Simulation summary

Formula  Space group  System  Method  Remark  Seebeck coefficient at 600 K (doping 1e+18 per cm³) [μV/K]  Seebeck coefficient at 600 K (doping 1e+19 per cm³) [μV/K]  Seebeck coefficient at 600 K (doping 1e+20 per cm³) [μV/K]  Seebeck coefficient at 600 K (doping 1e+21 per cm³) [μV/K]
tetragonal ordered CuIn₀.₅Ga₀.₅S₂  #121  hole-type charge carriers  r2SCAN+SOC  The undoped crystal's own electrons and holes change the coefficient by 10 μV/K or more up to 10¹⁸ per cm³ at 600 K and up to 10¹⁹ at 900 K, and the second set's often at heavier doping and lower temperature too. Those values, of which some even have their sign reversed, hang on the gap, and on giving electrons and holes the same relaxation time. r2SCAN usually makes a gap too narrow. HSE06 gives these bands a gap of 1.42 eV  601  489  298  137
beta-Ca₃Al₂N₄  -  hole-type charge carriers  HSE06+SOC  -  665  467  274  112